Task: estimate the r2SCAN+SOC result for tetragonal S1 Sc1 Zr1(100) [P4/nmm, no. 129] (9.0 Å thin film).
Answer: D(E) averaged from about 0.2 eV below to about 0.2 eV above EF 0.863 states/eV per atom

Task: estimate the HSE06 hybrid DFT result for trigonal Au3 Sb2(0001) [P-3m1, no. 164] (8.2 Å thin film).
Answer: D(E) averaged from about 0.2 eV below to about 0.2 eV above EF 0.418 states/eV per atom

Q: What does DFT (PBEsol) give for the (100) surface of Y8ZnAl2 [C2/m] (8.8 Å film)?
A: The D(E) averaged from about 0.2 eV below to about 0.2 eV above EF is 1.262 states/eV per atom.

Q: What does HSEsol give for tetragonal Hf5 Te4 [I4/m, no. 87]?
A: The D(E) averaged from about 0.2 eV below to about 0.2 eV above EF is 0.492 states/eV per atom.

Task: estimate the rVV10 result for an isolated sheet of tetragonal Al1 Ni5 Se2 [I4/mmm, no. 139] (2 ML).
Answer: D(E) averaged from about 0.2 eV below to about 0.2 eV above EF 0.519 states/eV per atom

Task: estimate the DFT (PBEsol) result for hexagonal Mg1 Sn5(10-10) [P-62m, no. 189] (19.7 Å thin film).
Answer: D(E) averaged from about 0.2 eV below to about 0.2 eV above EF 0.521 states/eV per atom

Task: estimate the v2-sregTM result for orthorhombic Ca1 Ga2 Sn1(100) [Pnma, no. 62] (10.7 Å thin film) (remark: doubtful).
Answer: D(E) averaged from about 0.2 eV below to about 0.2 eV above EF 0.336 states/eV per atom

Q: What does HISS give for rhombohedral P1 Sc1 Se1 Zr1 [R3m, no. 160]?
A: The D(E) averaged from about 0.2 eV below to about 0.2 eV above EF is 0.213 states/eV per atom and the avg. Fermi velocity vF is 3.770 10⁵ m/s.

Task: estimate the r2SCAN meta-GGA result for orthorhombic Ag1 Au1 Sr1(110) [Pnma, no. 62] (6.0 Å thin film).
Answer: D(E) averaged from about 0.2 eV below to about 0.2 eV above EF 0.280 states/eV per atom

Q: What does rev-vdW-DF2 give for an isolated sheet of trigonal Co1 O8 Re2 [P-3m1, no. 164] (layer count 1)?
A: The D(E) averaged from about 0.2 eV below to about 0.2 eV above EF is 0.483 states/eV per atom, the DOS spin polarization near EF is -100 % and the max. atomic spin moment ms is 2.561 μB.

Q: What does HISS+SOC give for NbNi4Al5 [P4/mmm]?
A: The D(E) averaged from about 0.2 eV below to about 0.2 eV above EF is 0.257 states/eV per atom.

Task: estimate the HSE03 result for the (11-20) surface of Pt3CuAl6 [P3m1] (8.4 Å film) (remark: doubtful).
Answer: D(E) averaged from about 0.2 eV below to about 0.2 eV above EF 0.316 states/eV per atom

Q: What does HSE06 hybrid DFT give for orthorhombic Hf3 N1 Zr6(110) [Cmc21, no. 36] (8.3 Å thin film)?
A: The D(E) averaged from about 0.2 eV below to about 0.2 eV above EF is 0.679 states/eV per atom.

Task: estimate the r2SCAN meta-GGA result for a (100) film of LaAg4Al2 (about 10 Å thick (on the ordered crystal's own axes), with Cu for the outermost Ag) (remark: doubtful).
Answer: D(E) averaged from about 0.2 eV below to about 0.2 eV above EF 0.467 states/eV per atom

Q: What does HSE06 hybrid DFT give for the (110) surface of VMo4Ir5 [P4/mmm] (7.7 Å film)?
A: The D(E) averaged from about 0.2 eV below to about 0.2 eV above EF is 0.738 states/eV per atom.

Task: estimate the mBEEF result for orthorhombic Ca2 Cu1 Pd2(100) [Immm, no. 71] (8.5 Å thin film).
Answer: D(E) averaged from about 0.2 eV below to about 0.2 eV above EF 0.288 states/eV per atom

Q: What does DFT-LDA give for tetragonal Ag1 Au2 Mn1 [I-4m2, no. 119]?
A: The D(E) averaged from about 0.2 eV below to about 0.2 eV above EF is 0.419 states/eV per atom, the avg. Fermi velocity vF is 6.479 10⁵ m/s, the DOS spin polarization near EF is -29.51 % and the max. atomic spin moment ms is 3.829 μB.

Q: What does vdW-DF-cx give for Ta3Mo4 [R-3m]?
A: The D(E) averaged from about 0.2 eV below to about 0.2 eV above EF is 0.482 states/eV per atom.

Task: estimate the r2SCAN+D3(BJ)-ATM result for hexagonal hafnium disilicide(11-20) [P6222, no. 180] (10.6 Å thin film).
Answer: D(E) averaged from about 0.2 eV below to about 0.2 eV above EF 0.471 states/eV per atom

Task: estimate the DFT (PBEsol) result for tetragonal Na1 O4 Pr1 Ti1(100) [P4/nmm, no. 129] (7.4 Å thin film).
Answer: D(E) averaged from about 0.2 eV below to about 0.2 eV above EF 0.874 states/eV per atom, DOS spin polarization near EF 99.91 % and max. atomic spin moment ms 1.794 μB

Q: What does HSE06 hybrid DFT give for tetragonal Ag7 Cu3(110) [P4mm, no. 99] (6.0 Å thin film) (remark: doubtful)?
A: The D(E) averaged from about 0.2 eV below to about 0.2 eV above EF is 0.251 states/eV per atom.

Q: What does MS-PBEl give for the (100) surface of ThPd2Ge2 [I4/mmm] (4.3 Å film)?
A: The D(E) averaged from about 0.2 eV below to about 0.2 eV above EF is 0.591 states/eV per atom.

Task: estimate the r2SCAN meta-GGA result for the (100) surface of CaFeCoC2 [I-4m2] (10.2 Å film).
Answer: D(E) averaged from about 0.2 eV below to about 0.2 eV above EF 0.463 states/eV per atom

Task: estimate the r2SCAN meta-GGA result for tetragonal Al4 Ni1 [I4/mmm, no. 139].
Answer: D(E) averaged from about 0.2 eV below to about 0.2 eV above EF 0.318 states/eV per atom

Task: estimate the r2SCAN+SOC result for cubic Bi2 Hg1 Sn1 [Fm-3m, no. 225] (remark: doubtful).
Answer: D(E) averaged from about 0.2 eV below to about 0.2 eV above EF 0.629 states/eV per atom and avg. Fermi velocity vF 7.044 10⁵ m/s

Q: What does LDA+SOC give for tetragonal In1 Pd2 Pu2 [P4/mbm, no. 127] (remark: not the ground state)?
A: The D(E) averaged from about 0.2 eV below to about 0.2 eV above EF is 2.673 states/eV per atom, the max. atomic spin moment ms is 4.491 μB and the largest magnitude of the atomic orbital moment μL is 2.815 μB.

Task: estimate the DFT (PBEsol) result for a (010) film of InBi (about 8 Å thick (on the ordered crystal's own axes), with Tl for the outermost In) (remark: doubtful).
Answer: D(E) averaged from about 0.2 eV below to about 0.2 eV above EF 0.598 states/eV per atom

Task: estimate the r2SCAN meta-GGA result for monoclinic C4 Sc2 Ta3 [C2/m, no. 12].
Answer: D(E) averaged from about 0.2 eV below to about 0.2 eV above EF 0.292 states/eV per atom

Q: What does DFT (PBEsol) give for trigonal Ca2 Cu4 Ge1 Si1(10-10) [P-3m1, no. 164] (7.1 Å thin film)?
A: The D(E) averaged from about 0.2 eV below to about 0.2 eV above EF is 0.348 states/eV per atom.

Q: What does DFT (PBEsol) give for tetragonal Np1 O1 S1(100) [P4/nmm, no. 129] (5.6 Å thin film) (remark: doubtful)?
A: The D(E) averaged from about 0.2 eV below to about 0.2 eV above EF is 2.141 states/eV per atom and the DOS spin polarization near EF is 100 %.

Q: What does r2SCAN-L give for SrPtZn [P-6m2]?
A: The D(E) averaged from about 0.2 eV below to about 0.2 eV above EF is 0.360 states/eV per atom and the avg. Fermi velocity vF is 7.129 10⁵ m/s.

Q: What does r2SCAN meta-GGA give for rhombohedral Al1 Cu3 Ni1(11-20) [R3m, no. 160] (9.1 Å thin film)?
A: The D(E) averaged from about 0.2 eV below to about 0.2 eV above EF is 0.451 states/eV per atom and the max. atomic spin moment ms is 0.770 μB.